{"compound": "tetragonal Ti₉PtO₂₀", "space_group": "#82", "method": "r2SCAN", "ΔEf [eV/atom]": -3.02}
{"compound": "double perovskite MoCaBa₂O₆", "method": "r2SCAN", "ΔEf [eV/atom]": -2.95}
{"compound": "monoclinic Al₂Mg₃BaGe₂O₁₀F₂", "space_group": "#5", "method": "HSE06", "ΔEf [eV/atom]": -2.83}
{"compound": "tetragonal Cu₄Ru₂Ba₂As₃P₂", "space_group": "#139", "method": "r2SCAN", "ΔEf [eV/atom]": -0.65}
{"compound": "monoclinic TiThSc₃CN₄", "space_group": "#12", "method": "r2SCAN", "ΔEf [eV/atom]": -1.69}
{"compound": "monoclinic Ga₂Nd₂SrO₇", "space_group": "#9", "method": "r2SCAN", "ΔEf [eV/atom]": -2.93}
{"compound": "Ag5Ga6O12", "space_group": "P21/m", "method": "r2SCAN", "ΔEf [eV/atom]": -1.42}
{"compound": "tetragonal WCu₄O₅", "space_group": "#82", "method": "r2SCAN+U+rVV10", "ΔEf [eV/atom]": -1.08}
{"compound": "rhombohedral Co₃Mg₁₆O₁₉", "space_group": "#148", "method": "HSE06", "ΔEf [eV/atom]": -2.59}
{"compound": "CuZr16CN14", "space_group": "P3m1", "system": "no spin", "method": "r2SCAN", "ΔEf [eV/atom]": -1.71}
{"compound": "orthorhombic Ti₄Sr₃Cs₂O₁₁F₂", "space_group": "#42", "method": "r2SCAN", "ΔEf [eV/atom]": -3.31}
{"compound": "orthorhombic PdSr₂O₃", "space_group": "#25", "method": "r2SCAN+rVV10", "ΔEf [eV/atom]": -2.29}
{"compound": "triclinic Mo₄CuO₁₂", "space_group": "#2", "method": "r2SCAN+U", "ΔEf [eV/atom]": -1.77}
{"compound": "triclinic Cu₄Na₃O₈", "space_group": "#2", "method": "r2SCAN", "ΔEf [eV/atom]": -0.96}
{"compound": "Cs11La13N2S23", "space_group": "Pm", "method": "r2SCAN", "ΔEf [eV/atom]": -2.11}
{"compound": "tetragonal Au₂ZnSiTe₄", "space_group": "#82", "method": "HSE06", "ΔEf [eV/atom]": -0.21}
{"compound": "AgCu2Se2", "space_group": "P-421m", "method": "r2SCAN", "ΔEf [eV/atom]": -0.16}
{"compound": "tetragonal Bi₁₂CaSr₃", "space_group": "#123", "method": "r2SCAN+rVV10", "ΔEf [eV/atom]": -0.49}
{"compound": "cubic hafnium oxide", "space_group": "#225", "method": "r2SCAN", "ΔEf [eV/atom]": -3.72, "expt.": "HfO2 (phase not stated): formation enthalpy -1118 kJ/mol (298 K)"}
{"compound": "monoclinic Sr₄SiTeSe", "space_group": "#9", "method": "r2SCAN+rVV10", "ΔEf [eV/atom]": -1.41}
{"compound": "orthorhombic AlInSb₂", "space_group": "#26", "method": "r2SCAN+rVV10", "ΔEf [eV/atom]": -0.21}
{"compound": "cubic In₂Ni₂₁P₆", "space_group": "#225", "method": "r2SCAN", "ΔEf [eV/atom]": -0.41}
{"compound": "cubic Mo₃MgCuNa₃O₁₂", "space_group": "#206", "method": "r2SCAN", "ΔEf [eV/atom]": -2.17}
{"compound": "hexagonal Pt₅Li₃", "space_group": "#187", "method": "r2SCAN+rVV10", "ΔEf [eV/atom]": -0.43}
{"compound": "cubic Ag₃Si₅As₆", "space_group": "#217", "method": "r2SCAN+rVV10", "ΔEf [eV/atom]": -0.02}
{"compound": "orthorhombic Pb₂BaF₆", "space_group": "#62", "method": "r2SCAN+U", "ΔEf [eV/atom]": -3.10}
{"compound": "CuAu-ordered AlInAs₂", "method": "r2SCAN", "ΔEf [eV/atom]": -0.49}
{"compound": "tetragonal Pt₂SrSi₂", "space_group": "#129", "method": "r2SCAN", "ΔEf [eV/atom]": -0.97}
{"compound": "rhombohedral HfScAsS₂", "space_group": "#166", "method": "r2SCAN+D4", "ΔEf [eV/atom]": -1.68}
{"compound": "orthorhombic Fe₇Zr₄Si", "space_group": "#58", "method": "r2SCAN", "ΔEf [eV/atom]": -0.32}
{"compound": "rhombohedral Au₂Pt₃", "space_group": "#166", "method": "r2SCAN", "ΔEf [eV/atom]": 0.03}
{"compound": "tetragonal Fe₃Mn₂As₄", "space_group": "#84", "method": "r2SCAN", "ΔEf [eV/atom]": -0.20}